First-principles data

1. amorphous oxide of In and Ga in the atomic ratio 1:1, O atom (bonded to 1 In and 2 Ga; 3.05 Å from the defect) (the lower in shift of 2 such) at an O vacancy (charge +2; the missing O was bonded to 1 In and 2 Ga; nearest metals In at 2.1 Å, Ga at 2.2 Å, Ga at 2.3 Å, Ga at 2.7 Å and Ga at 3.2 Å): r2SCAN (remark: not checked against measurements; a learned potential made the glass; includes a lasting rearrangement of the glass; without the cell's charged background, about 0.2 eV higher per unit of positive charge; with the core hole its sign may differ) initial-state chemical shift of the O 1s binding energy from its mean in the defect-free film -0.53 eV, initial-state oxygen 1s core-electron binding energy minus that of the same atom without the defect -0.12 eV
2. Pca2₁ Hf0.5Zr0.5O2 with 3.12% Mg on cation sites, compensated by vacancies on 1.56% of O sites, (001) film at -2% biaxial strain, one quasi-random Zr16Hf15MgO63 cell: PBEsol (remark: not checked against measurements) lattice constant a 5.129 Å, b lattice parameter 4.932 Å, c 5.137 Å